We ran r2SCAN on Ba3 Bi1 O9 Pd2 [C2/c, No. 15] and found that its Ba 5d partial density of states at the Fermi level per eV per Ba atom is 0.024, its Bi 6s partial density of states at the Fermi level per eV per Bi atom is 0.49, its Bi 6p partial density of states at the Fermi level per eV per Bi atom is 0.011, its Pd 4d partial density of states at the Fermi level per eV per Pd atom is 0.50 and its O 2p partial density of states at the Fermi level per eV per O atom is 0.26. We ran r2SCAN on Au2 Ti3 [I4/mmm, No. 139] and found that its net spin moment is 0.00 μB/atom.